Simulation summary

[DFT-HSE06] orthorhombic YLuFe2In4 in Amm2, #38: net magnetic moment = 0.6 μB/atom
[BLYP] rhombohedral MnFeF6 in R-3, #148 (remark: not the ground state): net magnetic moment = 0.9 μB/atom
[MS-B86bl] hexagonal MnTe2 in P63mc, #186, in the unit cell of TiTe2: net magnetic moment = 1.0 μB/atom
[DFT-r2SCAN] Ni9InSn2 in P-6m2: net magnetic moment = 0.3 μB/atom